Crystal & Space group & System & Method & Result \\
\hline
orthorhombic TaZrPbTlO$_{6}$ & Pmn2$_{1}$ & - & r2SCAN meta-GGA & mass density 9.31 g/cm3; energy relative to competing phases 29 meV atom⁻¹; atomisation energy per atom 6.15 eV per atom \\
tetragonal BiZn$_{2}$Sb$_{3}$ & P4$_{1}$ & temperature: 900, bands: hse06, carriers: electrons, doping: 19 & strained cells' levels (r2SCAN, without spin-orbit coupling) & deformation potential Ξ of the conduction band 1.5 eV \\